Calculated properties

Crystal & Space group & Method & Remark & Result \\
\hline
hexagonal Ti5Si3(0001) on top of monoclinic MgGeO3(11-1) & - & r2SCAN+rVV10 with HSE06 band edges & this method failed a lab check: a barrier's change between two metals on one substrate & electron Schottky barrier 0.828 eV; hole Schottky barrier 3.76 eV \\
hexagonal CrSb(10-11) on a tetragonal PtS(100) substrate & - & r2SCAN+rVV10 & - & shortest interatomic distance across the interface 2.33 Å; dipole potential step across the interface -1.03 eV \\
orthorhombic Ba3P4(010) on an InSe(0001) (P63/mmc) substrate & - & r2SCAN+rVV10 & - & interface separation energy 0.347 J/m²; shortest interatomic distance across the interface 3.25 Å; dipole potential step across the interface -1.30 eV \\
cubic TiN(100) on a cubic Rb2Se(111) substrate & - & r2SCAN+rVV10 & - & shortest interatomic distance across the interface 2.94 Å; dipole potential step across the interface 1.64 eV \\
R32 Ni3S2(10-11) on Pm-3m SrTiO3(100) & - & r2SCAN+rVV10 with HSE06 band edges & this method failed a lab check: a barrier's change between two metals on one substrate & electron Schottky barrier 0.720 eV; hole Schottky barrier 2.62 eV \\
a-Ta0.9Nb0.1O2.5/GaN stack & - & r2SCAN with hybrid band edges & a learned potential made the glass & valence band offset (barrier for holes) 1.26 eV \\
In(101) on top of baddeleyite-type ZrO2(001) & - & r2SCAN+rVV10 & this method failed a lab check: a work of adhesion's change between two substrates & work of interfacial separation per unit area 0.630 J/m²; work of adhesion (capped at twice the metal surface energy) 0.634 J/m²; contact angle θ 76.9 degrees \\
hexagonal Pd2Si(11-21) on a trigonal GaPO4(10-10) substrate & - & r2SCAN+rVV10 & this method failed a lab check: work of separation & interface separation energy 0.757 J/m² \\
P63/mmc Dy(10-11) on Pm-3m KHgF3(110) & - & r2SCAN+rVV10 & this method failed a lab check: work of separation & interface separation energy 6.98 J/m² \\
hexagonal Nb2AlC(10-10) on an orthorhombic AlInN2(010) [wurtzite (10-10)] substrate & - & r2SCAN+rVV10 & - & shortest interatomic distance across the interface 1.87 Å; dipole potential step across the interface -0.0288 eV \\
cubic Ba2MgWO6(110)/tetragonal InGaP2(100) [zincblende (110)] & - & r2SCAN+rVV10 with HSE06 band edges & - & barrier height for holes going from Ba2MgWO6 to InGaP2 -2.69 eV; barrier height for electrons going from InGaP2 to Ba2MgWO6 -0.185 eV \\
monoclinic Sc2Si2O7(110) on a monoclinic ZrO2(110) substrate & - & r2SCAN+rVV10 & - & interface separation energy 1.84 J/m²; shortest interatomic distance across the interface 2.04 Å; dipole potential step across the interface 1.14 eV \\
cubic Ag(110) on a hexagonal YSF(10-10) substrate, lattice match 2 & - & r2SCAN+rVV10 & - & shortest interatomic distance across the interface 2.60 Å; dipole potential step across the interface 0.446 eV \\
Mo(110) on top of BaF2(111) & - & r2SCAN+rVV10 & - & interlayer distance at the interface 2.33 Å \\
P63/mmc Mg(10-10) on P6/mmm YCu5(10-10) & - & r2SCAN+rVV10 & - & interface separation energy 2.15 J/m²; shortest interatomic distance across the interface 2.49 Å; work function of Mg minus that of YCu5 -0.682 eV \\
tetragonal Cu2HgSiTe4(001)/cubic InP(110) & - & r2SCAN+rVV10 with HSE06 band edges & - & barrier height for holes going from Cu2HgSiTe4 to InP 0.818 eV; barrier height for electrons going from InP to Cu2HgSiTe4 0.130 eV \\
tetragonal CaGeN2(110) on a monoclinic LuTaO4(010) substrate & - & r2SCAN+rVV10 & - & interface separation energy 1.29 J/m²; shortest interatomic distance across the interface 2.15 Å; dipole potential step across the interface -1.01 eV \\
cubic SrCl2(111)/cubic ZnTe(110) & - & r2SCAN+rVV10 with HSE06 band edges & - & barrier height for holes going from SrCl2 to ZnTe -2.91 eV; barrier height for electrons going from ZnTe to SrCl2 1.70 eV \\
Ru on a GaSb(001) substrate & - & r2SCAN meta-GGA & - & areal energy density of the interface 1.21 J/m² \\
monoclinic La2Si2O7(011) on an orthorhombic ZnSiN2(010) substrate & - & r2SCAN+rVV10 & - & interface separation energy 1.22 J/m²; shortest interatomic distance across the interface 1.90 Å; dipole potential step across the interface -3.00 eV \\
Sc6SeO12 & R-3, no. 148 & r2SCAN meta-GGA & - & volumetric mass density 4.32 g/cm³; formation energy with respect to competing phases 2 meV/atom; cohesive energy of the solid 6.40 eV atom⁻¹ \\
P-42m AgIn5Se8(001) on F-43m AlAs(110) & - & r2SCAN+rVV10 & - & interface separation energy 0.279 J/m²; shortest interatomic distance across the interface 2.62 Å; dipole potential step across the interface 0.555 eV \\
Fm-3m Al(111) on R-3 CaSnO3(0001) & - & r2SCAN+rVV10 & - & shortest interatomic distance across the interface 1.96 Å; dipole potential step across the interface 3.40 eV \\
β-AlGa0.75In0.25O3/β-Ga1.5Al0.5O3 heterojunction (substrate: β-Ga2O3(−201)) & - & a dielectric-dependent hybrid+SOC & this method failed a lab check: barrier for holes & barrier height for holes going from β-AlGa0.75In0.25O3 to β-Ga1.5Al0.5O3 -0.0242 eV \\